Calculated properties

PBE0-D3(BJ)//ωB97X-D3(BJ) gives the gas-phase ion-pair formation e⁻ + W(NH2)2 → W(NH2)⁺ + NH2⁻ + e⁻ (remark: not checked against measurements; a ground state's spin is unsure) an E<sub>th</sub> (thermochemical, 0 K) of 10.20 eV. PBEsol at r2SCAN's lattice predicts that Al on Si's site next to F on O's site in alpha-quartz SiO2 (space group P3221) (charge 0, C1 symmetry) has an average distance between the defect Al atom and 3 neighboring O atoms of 1.700 Å and a F–Si bond length at the defect of 1.664 Å. optB88-vdW//rev-vdW-DF2 gives AlH(CH<sub>3</sub>)<sub>2</sub>Br* → AlH(CH<sub>3</sub>)<sub>2</sub>* + Br* on the Al-terminated Al<sub>3</sub>Ta(110) surface (remark: this method puts whole depositions too far uphill) a reaction energy with each species adsorbed separately of -0.13 eV. HSE06 on r2SCAN geometries gives a Ga atom (bonded to 4 O at 1.83 to 1.88 Å) (the higher in coupling of 2 such) in amorphous In-Ga mixed oxide with a molar In-to-Ga ratio of 1:1 (no defects, quench #4) (remark: such values missed their lab check; a learned potential made the glass) a quadrupole interaction constant C_Q of the ⁷¹Ga nucleus of 18.7 MHz. rev-vdW-DF2//r2SCAN+rVV10 gives Mo(CO)6 adsorbed on a full inhibitor layer of butanoic acid (bound by nPrCOOH + NH2* → C4H7O2* + NH3; 4.3 per nm²), less one molecule per cell, on amorphous Si<sub>3</sub>N<sub>4</sub> with surface densities of 4.3 NH<sub>2</sub> and 4.3 NH per nm² (simulation cell cross-section 1.16 nm²) (remark: not checked against measurements; one patch of a glass that a learned potential made; the slab has a lower form) an E<sub>ads</sub> of the molecule (negative = bound) of -0.54 eV. PBEsol predicts that the [1-10](111) symmetrical tilt boundary in β-tin (remark: not checked against measurements) has a W<sub>sep</sub> of 1.12 J/m2. rev-vdW-DF2 on r2SCAN+rVV10 geometries predicts that lone antimony adatom on suspended monolayer 1H-MoS<sub>2</sub> with a molybdenum monovacancy (remark: not checked against measurements; a trap on the path costs more to leave; assumes that the spin changes freely; leaving the opening costs more) has a through-plane migration barrier across the sheet from the landing site of 1.28 eV. B2GP-PLYP-D3(BJ)//ωB97X-D3(BJ) predicts that the gas-phase ion-pair formation e⁻ + ReO2(OMe) → ReO2⁻ + OCH3⁺ (rearranged) + e⁻ (remark: not checked against measurements) has an E<sub>th</sub> (thermochemical, 0 K) of 9.78 eV. CCSD(T)//PBE0-D3(BJ) gives the gas-phase reaction BCl2Br → BClBr + Cl (remark: not checked against measurements) an enthalpy of bond dissociation at 298 K of 485.2 kJ/mol. ωB97M-V/C-PCM//B3LYP-D4 gives the aqueous oxidation of the Si-C bond of SiF3-CH3 (a cluster model of a low-k organosilicate) by H2O2 with F⁻ (3 additional explicit water molecules, 1 M preassociated etchant, stepwise oxidation) (remark: this method missed its lab check; probably too high, as this functional overestimates saddles with a long O-O bond) a largest free energy barrier at 25 °C measured from the reactants or any preceding on- or off-pathway minimum of 139.7 kJ/mol and a log10 of the Eyring rate constant per bond (s⁻¹) at 25 °C and 1 M preassociated etchant of -11.7. LAK on r2SCAN geometries predicts that a Zn atom (bonded to 4 O; 2.94 Å from the defect) at an O vacancy holding one H (charge -1; as H on metal; the missing O was bonded to 4 Zn; nearest metals Zn at 1.5 Å, Zn at 1.7 Å, In at 2.1 Å, Zn at 2.7 Å and Zn at 3.3 Å) in amorphous indium gallium zinc oxide with an atomic ratio of In:Ga:Zn = 1:1:4 (remark: such values missed their lab check; a learned potential made the glass; it may ionize in a larger cell; metals trap two of the electrons, and in HSE06 such forms are almost never as stable as charge +1) has a C_Q(⁶⁷Zn) of -14.8 MHz. r²SCAN predicts that KRh2As2 (space group I4/mmm) (r2SCAN structure) has a Sharvin conductance per unit area through the (001) plane of 0.100 ×10¹⁵ S/m², a Sharvin conductance per unit area through the (100) plane of 0.374 ×10¹⁵ S/m², a Sharvin conductance per unit area through the (110) plane of 0.362 ×10¹⁵ S/m², a Sharvin conductance per unit area through the (101) plane of 0.360 ×10¹⁵ S/m² and a Sharvin conductance per unit area through the (111) plane of 0.356 ×10¹⁵ S/m². HSE06 (partly with r2SCAN force constants) + T-matrix and Boltzmann transport predicts that the Ta<sub>Si</sub> defect in silicon (charge state +1, off-center Ta, free-carrier scattering neglected) (remark: the same calculation in r2SCAN missed its lab check on dopants that give free carriers; from a small supercell, whose images affect the defect strongly) has a defect density threshold for 10% suppression of κ<sub>ph</sub> at T = 300 K of 1.1e+18 cm⁻³ and a defect density threshold for 50% suppression of κ<sub>ph</sub> at T = 300 K of 2.5e+19 cm⁻³. r2SCAN+rVV10//rev-vdW-DF2 gives CH<sub>2</sub>OH(ads) → HCHO(ads) + H(ads) on Si-terminated PtSi(011) (axes b < a < c) (remark: the same calculation in rev-vdW-DF2 missed its lab check) an activation energy from the adsorbed reactant of 0.86 eV. r2SCAN+rVV10 gives the Si<sub>Te</sub> defect in 2H-molybdenum ditelluride (space group P6<sub>3</sub>/mmc) (remark: a lower state may be missing) a no. of unpaired e⁻ (charge -1) of 1 and a Si site-projected magnetic moment inside the PAW augmentation sphere, defect charge -1 of 0.19 μ_B. r²SCAN gives Mo_Si substitutional defect at the coincidence-site interface of tetragonal-phase MoSi<sub>2</sub>(110) and N-terminated TiN(111) (substituting on the most compressed Si site, one antisite atom per 0.71 nm², matched at 4:9 surface cells, rotated by 0.1°, TiN strained by 0.9% and 0.6%) (remark: not checked against measurements; an idealized interface, with no sites tried inside the TiN; the antisite atom relaxes over 1 Å off that site) a solute segregation energy, referenced to a substitutional site in bulk MoSi<sub>2</sub> (negative values favour segregation) of -3.29 eV. transition-state theory on optB88-vdW//r2SCAN+rVV10 gives the reaction MoCl5 → MoCl4* + Cl* at a full inhibitor layer of hexanethiol (bound by HexSH + OH* → C6H13S* + H2O; 4.5 per nm²) on amorphous Al2O3 with 7.2 OH per nm² (1.11 nm² cell, gas at 10 Pa) (remark: not checked against measurements; a higher saddle may lie on the way; a surface atom is drawn up, over an unknown barrier; an unconfirmed saddle; one patch of a glass that a learned potential made; the product can fall back, so it assumes a further step that takes 1 s; the slab has a lower form; with estimated vibrations) a log10 of the net rate per site in s⁻¹ at 250 °C, ignoring competing reactions of -23.9, a log10 of the net rate per site in s⁻¹ at 400 °C, ignoring competing reactions of -21.7 and a log10 of the net rate per site in s⁻¹ at 550 °C, ignoring competing reactions of -20.2. r2SCAN+rVV10//rev-vdW-DF2 gives CN overlayer on TiN(100) with both N and Ti exposed (cell cross-section 1.07 nm^2) (remark: not checked against measurements) a coverage-dependent average formation energy per adsorbate, θ = 6.5 nm⁻², relative to CH<sub>4</sub>, NH<sub>3</sub> and H<sub>2</sub> in the gas phase of 2.97 eV, a coverage-dependent average formation energy per adsorbate, θ = 8.4 nm⁻², relative to CH<sub>4</sub>, NH<sub>3</sub> and H<sub>2</sub> in the gas phase of 3.14 eV, a coverage-dependent average formation energy per adsorbate, θ = 10.2 nm⁻², relative to CH<sub>4</sub>, NH<sub>3</sub> and H<sub>2</sub> in the gas phase of 3.48 eV and a coverage-dependent average formation energy per adsorbate, θ = 11.2 nm⁻², relative to CH<sub>4</sub>, NH<sub>3</sub> and H<sub>2</sub> in the gas phase of 3.67 eV. PBEsol on r2SCAN+rVV10 geometries predicts that a freestanding HfO<sub>2</sub> membrane with (101) faces and 3 cation layers, derived from the tetragonal P42/nmc polymorph ((a, b, c) = (3.6, 3.6, 5.2) Å for indexing, 2:1 F-for-O exchange on both faces, 4 O replaced per face per 45 Å² cell) (remark: not checked against measurements) has an energy of the parent bulk crystal relative to the bulk monoclinic (P21/c) phase of 134.8 meV per cation. PBEsol ΔSCF on r2SCAN+rVV10 geometries gives an O atom (in CO; bonded to C) of reacted Mo(CO)6 (split into C5MoO5 (on Co and Si) and CO (on Co)) on bare CoSi2(111), ending in a Si-Co-Si trilayer (coverage 0.91 per nm²) (remark: not checked against measurements; other products may be lower) a core-level shift (CLS) of O 1s, after addition of the surface's pre-adsorption work function, with respect to O bound to C in the free hexacarbonylmolybdenum(0) molecule of -2.58 eV. r²SCAN predicts that Au<sub>2</sub>InGa<sub>2</sub> (space group P6<sub>3</sub>/mmc) (remark: not checked against measurements) has a ρλ along the a axis at constant λ of 10.4 ×10⁻¹⁶ Ω m², a ρ₀λ product along c (constant mean free path approximation) of 19.5 ×10⁻¹⁶ Ω m² and a product of bulk resistivity and electron mean free path, averaged over current directions, with constant mean free path of 12.3 ×10⁻¹⁶ Ω m². RPBE predicts that pseudomorphic Mo on TiN(111) with a full monolayer of O on the next N sites (remark: the same calculation in r2SCAN+rVV10 missed its lab check on wetting; an idealized termination) has a formation energy per atom of monolayer 1 relative to the unstrained bulk metal (negative = wetting) of 2.19 eV, a layer 2 addition energy per atom, relative to the equilibrium bulk metal of -0.22 eV, a layer 3 addition energy per atom, relative to the equilibrium bulk metal of 0.65 eV, a formation energy of the first monolayer per unit area, from the bulk metal and the bare substrate of 4.53 J/m2 and a binding energy per atom of the first monolayer relative to free atoms (positive = bound) of 3.47 eV. ωB97X-D3(BJ) predicts that the reactant complex of the gas-phase ligand exchange MoH2Cp2 + BCl3 → MoHCp2Cl + BHCl2 (spin multiplicity 1) has a relative entropy at 298 K and 1 bar (vs. separated reactants) of -154.6 J/(mol K), an additional inter-reactant Mo–B bond distance of 3.03 Å, a Mayer bond order (MBO) of the additional Mo–B bond linking the reactants of 0.15 and a sum of Hirshfeld charges on the atoms of the first reactant of 0.41 e. a collision-limit estimate on ωB97M(2)//PBE0-D3(BJ) gives the gas-phase reaction Ni(CO)3(PEt3) → Ni(CO)3 + PEt3 (remark: not checked against measurements) a log10 of the upper-bound first-order rate constant (s⁻¹) in the high-pressure limit at 200 °C of -2.0, a log10 of the upper-bound first-order rate constant (s⁻¹) in the high-pressure limit at 300 °C of 1.7 and a log10 of the upper-bound first-order rate constant (s⁻¹) in the high-pressure limit at 400 °C of 4.4.